tetragonal MgRu₂Ge₂ (I4/mmm), silver substitutional on ruthenium, 1 in every 10 substituted / HSE06 / electronic DOS in a window of about ±0.4 eV centered on the Fermi energy: 0.308 states/eV per atom
tetragonal Y₂ScInO (P4/mmm), neutral vacant oxygen site, 30-atom simulation cell / r2SCAN / electronic DOS in a window of about ±0.4 eV centered on the Fermi energy: 0.735 states/eV per atom
Zr2NbSe6, As substituting for Se (next to 1 Nb and 2 Zr) in a sheet, 1 in 18 / HSE06 (remark: doubtful) / electronic DOS in a window of about ±0.4 eV centered on the Fermi energy: 0.273 states/eV per atom
cubic TaV₂Ru (F4̄3m) / r2SCAN / electronic DOS in a window of about ±0.4 eV centered on the Fermi energy: 0.748 states/eV per atom
trigonal LiBa₃Nb₂O₉ (P3̄m1), neutral lithium antisite on the barium site (site 1 of 2), 45-atom simulation cell / optB86b-vdW / electronic DOS in a window of about ±0.4 eV centered on the Fermi energy: 0.700 states/eV per atom
AuAgIn4 (P4/mmm), neutral Au-on-In antisite, 24-atom cell / r2SCAN+SOC / electronic DOS in a window of about ±0.4 eV centered on the Fermi energy: 0.350 states/eV per atom
orthorhombic VAlFe₂ (F222) / PBEsol (remark: doubtful) / electronic DOS in a window of about ±0.4 eV centered on the Fermi energy: 0.947 states/eV per atom / spin polarisation in the vicinity of the Fermi level: -32.48 % / largest single-site spin moment (m_max): 1.308 Bohr magnetons / E_mix (ref. VAl₃ and VFe₃, both I4/mmm): -79.55 meV/atom
Sn3Si2 (Imma), neutral Si vacancy (site 2 of 2), 30-atom cell / r2SCAN+rVV10 / electronic DOS in a window of about ±0.4 eV centered on the Fermi energy: 0.256 states/eV per atom
monoclinic In₇N₃P₃As (Cm), silicon substitutional on indium (site 1 of 7), 14.3% Si doping / OFR2 / electronic DOS in a window of about ±0.4 eV centered on the Fermi energy: 0.167 states/eV per atom
trigonal TiNbWN₃ (P3m1), neutral niobium antisite on the titanium site, 24-atom simulation cell / r2SCAN / electronic DOS in a window of about ±0.4 eV centered on the Fermi energy: 0.173 states/eV per atom
rhombohedral MnCr₂GeTe₆ (R3) / PBEsol / electronic DOS in a window of about ±0.4 eV centered on the Fermi energy: 0.494 states/eV per atom / spin polarisation in the vicinity of the Fermi level: 20.29 % / largest single-site spin moment (m_max): 3.407 Bohr magnetons
Y5Ge3 (P63/mcm), Cr substituting for Ge, 1 in 12 / HSE06 / electronic DOS in a window of about ±0.4 eV centered on the Fermi energy: 0.453 states/eV per atom / spin polarisation in the vicinity of the Fermi level: -5.48 % / largest single-site spin moment (m_max): 4.299 Bohr magnetons
cubic TiW₂Mn (F4̄3m), chromium substitutional on manganese, 1 in every 8 substituted / r2SCAN / electronic DOS in a window of about ±0.4 eV centered on the Fermi energy: 0.682 states/eV per atom
monoclinic MgSc₂CSb (P2/m), chlorine substitutional on carbon, 1 in every 6 substituted / OFR2 / electronic DOS in a window of about ±0.4 eV centered on the Fermi energy: 0.615 states/eV per atom
orthorhombic LaTi₁₅Ni₈ (Imm2) / r2SCAN / electronic DOS in a window of about ±0.4 eV centered on the Fermi energy: 1.359 states/eV per atom
Ge9C (Cm), neutral H interstitial, 30-atom cell / HSE03 / electronic DOS in a window of about ±0.4 eV centered on the Fermi energy: 0.102 states/eV per atom
Mn5Si3-type Y₅Si₃, bismuth substitutional on silicon, 1 in every 12 substituted / r2SCAN / electronic DOS in a window of about ±0.4 eV centered on the Fermi energy: 0.574 states/eV per atom
trigonal Zr₂In₉ (P3̄), neutral vacant zirconium site, 33-atom simulation cell / r2SCAN / electronic DOS in a window of about ±0.4 eV centered on the Fermi energy: 0.382 states/eV per atom
tetragonal Pd₄Ag₅ (I4/mmm), cadmium substitutional on silver (next to 6 Ag and 6 Pd), 1 in every 15 substituted / HISS (remark: doubtful) / electronic DOS in a window of about ±0.4 eV centered on the Fermi energy: 0.186 states/eV per atom
tetragonal YAu₂GaAl (P4/nmm), neutral vacant yttrium site, 30-atom simulation cell / PBEsol / electronic DOS in a window of about ±0.4 eV centered on the Fermi energy: 0.451 states/eV per atom
rhombohedral ordered Sn₀.₁₂₅Ge₀.₈₇₅ (R3), neutral vacant germanium site (site 3 of 3), 32-atom simulation cell / r2SCAN / electronic DOS in a window of about ±0.4 eV centered on the Fermi energy: 0.230 states/eV per atom
Fe2RhPd (P4/mmm), Pt substituting for Pd, 1 in 8 / HSE06 / electronic DOS in a window of about ±0.4 eV centered on the Fermi energy: 0.343 states/eV per atom / total spin magnetic moment of the cell: 0.000 Bohr magnetons / largest single-site spin moment (m_max): 3.648 Bohr magnetons
tetragonal YNb₂Pd₉ (P4/mmm) / r2SCAN / electronic DOS in a window of about ±0.4 eV centered on the Fermi energy: 0.871 states/eV per atom
tetragonal ordered Sc₃In₀.₅Ga₀.₅ (P4/mmm), tantalum substitutional on scandium (next to 4 In and 8 Sc), 1 in every 24 substituted / PBEsol / electronic DOS in a window of about ±0.4 eV centered on the Fermi energy: 1.297 states/eV per atom